near-interfacial Ge DB with three back bonds to Si in a stack of SiO₂ on strain-relaxed (001) Si₀.₇₅Ge₀.₂₅, 0.5 Å into the Si0.75Ge0.25 from interface 2, total charge +1, reaction: Ge-H + H on an anion → bare Ge + H2 by HSE06 + transition-state theory with a kT/h prefactor (remark: one path at one site in one model; may include a change elsewhere in the stack; this method missed its lab check) -> log10 of the zero-point-corrected forward rate per second (at 125 °C) 6.4, log10 of the zero-point-corrected forward rate per second (at 400 °C) 9.3, log10 of the zero-point-corrected reverse rate per second (at 125 °C) 9.6, log10 of the zero-point-corrected reverse rate per second (at 400 °C) 11.2